{"formula": "alpha-Al₂O₃", "case": "C atom occupying an Al lattice site next to a Si atom occupying an Al lattice site, charge -1, spin 1/2, about C1 symmetry, nucleus: O with 1 Si at 1.63 Å and 2 Al at 1.84 to 1.85 Å, 2.48 Å from the atom with the most spin", "xc": "HSE06", "isotropic hyperfine interaction with the oxygen-17 nucleus [MHz]": -8.15, "¹⁷O anisotropic hfi parameter (A∥ − a)/2 [MHz]": -3.68, "¹⁷O quadrupole coupling constant [MHz]": 4.65, "η": 0.31, "net spin within the atom's Voronoi cell [electrons]": 0.019, "site-projected net spin of s character (PAW sphere) [electrons]": 0.001}
{"formula": "m-HfO₂", "case": "Pd atom occupying a Hf lattice site, charge +1, spin 1/2, about C1 symmetry, nucleus: O with 1 Pd at 1.97 Å and 3 Hf at 2.16 to 2.30 Å, 3.97 Å from the atom with the most spin", "xc": "DD-PBE0 on HSE06 geometries", "isotropic hyperfine interaction with the oxygen-17 nucleus [MHz]": 3.97, "¹⁷O anisotropic hfi parameter (A∥ − a)/2 [MHz]": 2.82, "¹⁷O quadrupole coupling constant [MHz]": -7.33, "net spin within the atom's Voronoi cell [electrons]": -0.009}
{"formula": "monoclinic ZrO₂", "case": "Ge atom occupying a Zr lattice site next to a Sr atom occupying a Zr lattice site, charge -1, spin 1/2, about C1 symmetry, nucleus: O with 3 Zr at 2.05 to 2.18 Å, 2.72 Å from the atom with the most spin", "xc": "PBEsol on HSE06 geometries", "remark": "this charge is never the stable one", "isotropic hyperfine interaction with the oxygen-17 nucleus [MHz]": -2.14, "¹⁷O anisotropic hfi parameter (A∥ − a)/2 [MHz]": -3.65, "net spin within the atom's Voronoi cell [electrons]": 0.022}